Calculated properties

a-InGaZnO (In:Ga:Zn = 1:4:1), Zn atom (bonded to 4 O at 1.92 to 2.28 Å), melt-quench model no. 1, without defects by DFT-r2SCAN (remark: such values missed their lab check; a learned potential made the glass) -> nuclear quadrupole coupling constant C_Q of ⁶⁷Zn 33.5 MHz, asymmetry parameter η of the electric field gradient tensor 0.43